DFT results

the reaction Zr(CH3O)(MeCp)2(CH3)(g) + 3 SiH2I2(g) → ZrSi2(s) + MeCpH(g) + cyclo[C(CH2)CHCHCHCH](g) + SiI4(g) + 1/2 C2H4(g) + HCHO(g) + 3 H2(g) + 2 HI(g) (MeCpH: 1-methylcyclopentadiene) was studied in RPBE//rev-vdW-DF2 (remark: this method missed its lab check, putting depositions too far uphill), where its reaction energy (electronic) equals 5.05 eV, its ΔG_rxn (200 °C, each gas at 1 bar) equals 1.24 eV, its ΔG_rxn (300 °C, each gas at 1 bar) equals 0.56 eV and its ΔG_rxn (400 °C, each gas at 1 bar) equals -0.12 eV.
A Zn atom (neighbours O at 1.90, 1.98 and 1.98 Å; H at 1.67 Å; nearest metal Zn at 2.82 Å; 1.67 Å from the defect) at an O vacancy holding one H (charge +1; as H on metal; the missing O was bonded to 1 In and 3 Zn; nearest metals Zn at 1.8 Å, In at 2.1 Å, Zn at 2.5 Å, Zn at 2.6 Å and Zn at 2.9 Å) in amorphous In-Zn oxide (In:Zn = 1:3) was studied in LAK on r2SCAN geometries (remark: such values missed their lab check; a learned potential made the glass), where its zinc-67 quadrupolar coupling C_Q equals -14.2 MHz and its electric-field-gradient (EFG) asymmetry η equals 0.84.
The reaction O-H* + InMe2Cl → O-InMeCl* + CH4 (first ligand exchange) on bixbyite In2O3(111) with a bridging hydroxyl coverage of 3.4 OH/nm² (1.78 nm² cell) was studied in r2SCAN+rVV10 (remark: this method missed its lab check on barriers; a higher saddle may lie on the way), where its surface reaction barrier from the adsorbed reactant, E_act equals 1.42 eV, its saddle-point energy relative to the separated reactants equals -0.77 eV and its reverse activation barrier measured from the adsorbed final state equals 1.54 eV.
Within HSE06 + one-dimensional multiphonon theory, a defect pair of an interstitial hydrogen atom and substitutional sulfur on the nitrogen site (H_i–S_N) in wurtzite gallium nitride (net spin 1 μB at charge +1 and 0 μB at charge 0, in a metastable form at charge +1) (remark: one charge is never the lowest (negative U); the pair isn't bound at some charges; other routes probably dominate; such values missed their lab check badly, and real capture can be far faster) is found to have a σn (direct multiphonon, 300 K, q = +1) of 9.8e-15 cm², a σn (direct multiphonon, 150 K, q = +1) of 7.9e-15 cm², a σn (direct multiphonon, 450 K, q = +1) of 1.4e-14 cm², a direct multiphonon electron capture coefficient at room temperature for the defect in charge state +1 of 2.6e-07 cm³/s and an Eσ for electron capture near 300 K, initial charge state q = +1 of 0.02 eV.
Randomly placed interstitial O atoms in VSi2 (P6222) (5.8 per 100 lattice sites, begun with parallel moments) was studied in r2SCAN on PBEsol geometries (remark: the interstitials may not be on their most stable site; not fully relaxed; this functional tends to overestimate metals' moments), where its Fermi-level DOS per atom equals 0.42 states/(eV atom).
A defect pair of substitutional silicon on the boron site and substitutional silicon on the boron site (Si_B–Si_B) in zinc blende boron nitride (charge +1, spin 1/2, about C2v symmetry, nucleus: B with 4 N at 1.53 to 1.58 Å, 2.55 Å from the atom with the most spin, mean of 2 alike) was studied in PBEsol on HSE06 geometries, where its isotropic ¹¹B hyperfine coupling constant equals 7.61 MHz, its dipolar hyperfine coupling T of ¹¹B (A∥ = a_iso + 2T) equals 1.48 MHz, its ¹¹B quadrupolar coupling constant CQ equals -0.52 MHz and its net spin within the atom's Voronoi cell equals 0.034 electrons.
Within HSE, a defect pair of substitutional sodium on the zinc site and substitutional copper on the zinc site (Na_Zn–Cu_Zn) in zincite (zinc oxide) (charge 0, spin 1, about Cs symmetry, nucleus: Cu with 4 O at 1.84 to 1.93 Å, part of the defect and with the most spin) (remark: transition-metal guests' couplings missed their lab check; much of the isotropic part may be the PAW potential's error; the orbital term is left out, and may be large) is found to have a smallest-magnitude principal value of the ⁶³Cu hyperfine tensor of -205 MHz, a ⁶³Cu principal hyperfine coupling constant (intermediate in magnitude) of -269 MHz, a principal copper-63 hyperfine component of greatest magnitude of -351 MHz and a ⁶³Cu Fermi contact term due to core polarisation of -148 MHz.
Within HISS, one Cl atom replacing one O atom in amorphous In-Ga-Zn oxide (In:Ga:Zn atomic ratio 2:3:1) (mean over sites) (remark: a learned potential made the glass; not checked against measurements; the sites that gave a value needn't be typical) is found to have a Fermi level, counted upwards from the conduction band minimum, at which the ion takes two electrons and parts into a neutral O vacancy and a distant ion (charge +1) of -0.07 eV.
A C atom (bonded to 3 H and Al; C-Al 1.97 Å) of intact adsorbed AlMe2Cl on hydroxylated m-ZrO2(-111) at a bridging OH coverage of 4.5 nm⁻² (coverage 0.75 per nm²) was studied in r2SCAN+rVV10 (remark: partly dissociated, with a bond stretched by over 18%; a bond of the surface opens), where its shortest C–H bond equals 1.09 angstrom, its largest bonded C–H distance equals 1.10 angstrom and its z − z(top heavy atom of the adsorbate-free surface) equals 1.9 angstrom.
The reaction HfH* + F* + H2(g) → HfH2* + HF(g) at a top Hf atom (originally bonded to 6 F) on amorphous HfOF2 (1.39 nm² cell) was studied in HSE06-D3(BJ)//r2SCAN+rVV10 (remark: not checked against measurements; one site of one small amorphous model), where its ΔE_uptake of the ligand equals 1.84 eV.
the reaction SiH4* → SiH3* + H* on Si-terminated CoSi2(111) precovered with 4.0 (Cp) per nm² (1.49 nm² cell) was studied in RPBE//rev-vdW-DF2 (remark: the layer has a lower arrangement that the search missed; the barrier may be too high, as the path starts above the reactants' lowest state; the saddle has no imaginary mode on a rigid slab; the layer rearranges into a higher form than its reference, and a lower one may exist; DFT didn't follow the whole path; the reactant is unbound in this method, so this means little), where its activation energy (Ea) relative to the adsorbed reactant state equals 1.21 eV.
The etch step (*Ge)GeBr3 + HCl(g) → *GeH + GeBr3Cl(g) (HCl breaking the last Ge-Ge back bond; once the site has reacted with 2 Br2) on bromine-passivated Ge(100)-2×1 surface with one bromine atom on each dimer atom (1.28 nm² cell) was studied in r2SCAN+rVV10 (remark: includes the strain of a crowded layer; may include the relief of strain in an etched pit; other bonds change too), where its zero-point correction ΔE_ZPE to the energy of reaction from isolated reactants to isolated products equals 0.04 eV.
interstitial chlorine in low-density amorphous InGaZnO4 (4.75 g/cm³) (at a site where it rests at charge -1 as a chloride ion, with Cl bonded to Zn at 2.42 Å, In at 2.66 Å, Fermi level at the conduction band minimum, against ½Cl2) was studied in r²SCAN (remark: a learned potential made the glass; not checked against measurements; one site in one model; includes a lasting rearrangement of the glass), where its E_form, charge state -1 equals -1.61 eV.
Ar_i diffusion in argutite (germanium dioxide) (path: the lowest for long-range travel along one line, charge 0) was studied in HSE (remark: not checked against measurements), where its activation energy for migration equals 0.22 eV, its ΔVm (> 0 if the migration barrier rises under compression) equals 1.4 Å³, its slope of migration energy vs. tensile biaxial strain in the (001) plane equals -27 meV/%, its lower limit over orientations of the slope of hopping barrier versus tensile strain, uniaxial loading along [100] equals -57 meV/% and its largest (most positive) strain coefficient of the migration energy among orientations, under uniaxial tension along [100] equals 42 meV/%.
Sc on Si's site at the threading edge (a-type) dislocation in SiC (P63mc) (4H polytype, Burgers vector 1/3⟨11-20⟩, line along [0001], glide plane (1-100), lowest core structure found, one defect per 10.1 Å of line) was studied in r²SCAN, where its nearest-neighbor distance of Sc at the dislocation core, charge state -1 equals 2.23 angstrom, its Löwdin Q(Sc), core site, charge state -1 equals 1.17 e, its separation between the most favourable binding site and the centre of the dislocation core in charge state -1 equals 1.3 angstrom and its excess Voronoi volume, in the undecorated dislocation core, of the lowest-energy site for defect charge -1 equals 27.3 %.
Within r2SCAN ΔSCF on r2SCAN+rVV10 geometries, a Cl atom (bonded to Ta; one of 4 alike) of intact adsorbed TaCl5 on (111) face of TiN with a full O adlayer, one-third H-capped, occupying the positions of the missing next N layer (coverage 1.08 per nm²) (remark: its lab check passed, but had no case like this; an idealized termination; a bond of the surface opens) is found to have an EB(Cl 2p3/2) (EF = 0, calibrated to one experimental line) of 198.89 eV.
A free-standing 1.14 nm thick (001) film of TaP (I41md) (8 atomic layers, unlike faces with the top one Ta-terminated, with 9 N atoms/nm² adsorbed in an ordered layer on the top face, 300 K, current along the more conductive in-plane <100> axis) was studied in PBEsol on rescaled r2SCAN geometries (remark: not checked against measurements; for the clean film: functionals differ widely on its moments), where its fraction of the adsorbate-free film's ballistic conductance along the same lattice direction equals 0.601.
The reaction O-Cu(dmap)* + HCOOH → O-Cu(O2CH)* + Hdmap (co-reactant's ligand exchange; following O-H* + Cu(dmap)2 → O-Cu(dmap)* + Hdmap; the grafted Cu is bonded to one O and one OH of the surface; dmap = 1-dimethylamino-2-propoxo) on OH-terminated α-cristobalite SiO2(101), 4.9 single SiOH/nm² (1.63 nm² cell) was studied in RPBE//r2SCAN+rVV10 (remark: not checked against measurements; the reference surface relaxed to a lower form), where its ΔE_ads before reaction (negative if bound) equals -0.35 eV and its energy change from the separated reactants to the separated products, at the energetically preferred site found equals 0.15 eV.
Within r2SCAN+rVV10, EtSH adsorbed on bare diamond(100), with symmetric dimers (2×1) (coverage 0.99 per nm², intact) (remark: a lower magnetic state wasn't used; at best metastable, as a reacted form is lower in r2SCAN+rVV10) is found to have a shortest interfacial S-C bond, adsorbate S to substrate C of 2.36 angstrom, a largest C-H bond length change upon adsorption of 0.021 angstrom and a largest S-C bond length change upon adsorption of -0.020 angstrom.
Sn at the Rh(111)/β-Si3N4(0001) coincidence interface (one solute atom per 1.56 nm², matched at 25:3 surface cells, rotated by 30°, Si3N4 strained by 2% and 2%) was studied in RPBE (remark: the same calculation in r2SCAN missed its lab check; an idealized interface, with no sites tried inside the Si3N4; the fracture surfaces are metastable; includes a transfer of charge that parted faces wouldn't have), where its change in ideal work of separation per segregant atom, Rice-Wang thermodynamic model, segregant on the Si3N4 fracture surface (negative if embrittling) equals 0.75 eV.
Within HSE, an O atom (bonded to 1 H at 1.00 Å and 3 In at 2.23 to 2.33 Å; bonded to the added H; 5.8 Å into the amorphous In3GaZn2O8 from the interface) at an O vacancy with added 2 H (charge +4; 6.8 Å into the amorphous In3GaZn2O8 from the interface) in a stack of amorphous In3GaZn2O8 capped with amorphous Al2O3 (remark: one small model of the interface; includes a wider rearrangement of the stack; an unsure alignment; the passivant doesn't stay bonded at the defect; the defect has rebonded away from its first site) is found to have a ground-state IAO charge of O of -0.74 e.
Within LDA on PBEsol geometries, randomly distributed substitutional Br on Ir sites in iridium (Ir) (Fm-3m) (5.8 per 100 lattice sites) is found to have a Fermi-level DOS per atom of 0.93 states/(eV atom).
Within r2SCAN+rVV10//rev-vdW-DF2, the surface reaction CH3CH2OH* → CH2CH2OH* + H* over Ru(0001) in the presence of 2.5 adsorbed acac groups per nm² (1.59 nm² cell, acac: acetylacetonate) (remark: the same calculation in rev-vdW-DF2 missed its lab check on clean surfaces' barriers) is found to have an activation energy (Ea) relative to the adsorbed reactant state of 0.72 eV and a reverse Ea relative to isolated adsorbed products of 0.34 eV.
Al(CH3)ClF* → AlClF* + CH3* on D0₂₃ ZrAl3(110) (Al-terminated) was studied in harmonic transition-state theory on r2SCAN+rVV10//rev-vdW-DF2 (remark: the same calculation in rev-vdW-DF2 missed its lab check on barriers), where its log10 of the forward rate constant in s⁻¹ at 200 °C equals 8.5, its log10 of the forward rate constant in s⁻¹ at 300 °C equals 9.3, its log10 of the forward rate constant in s⁻¹ at 400 °C equals 9.8, its log10 of the site-normalized backward rate constant in s⁻¹ at unit coverages, 300 °C equals 12.9 and its log₁₀ of the surface reaction probability per collision from the gas phase at 300 °C equals 0.0.